Simulation summary

compound, method, remark, result
gas-phase reaction HfF2 → HfF + F, ωB97M(2)//PBE0-D3(BJ), not checked against measurements; spin-orbit coupling is treated only roughly, BDE_298 656.1 kJ mol⁻¹
c-BAs, r2SCAN + 3- and 4-phonon and isotope scattering, not checked against measurements, average phonon scattering rate at 1.5 THz and 300 K 4.0 ns⁻¹; average phonon scattering rate at 2 THz and 300 K 8.4 ns⁻¹; average phonon scattering rate at 3 THz and 300 K 8.2 ns⁻¹; average phonon scattering rate at 4 THz and 300 K 4.8 ns⁻¹; average phonon scattering rate at 6 THz and 300 K 3.8 ns⁻¹; average phonon scattering rate at 8 THz and 300 K 9.3 ns⁻¹